Simulation summary

Crystal & Space group & Functional & Average electron effective mass [m0] \\
\hline
GaAl₃B₂N₆ & Cm & DFT-PBEsol & 0.42 \\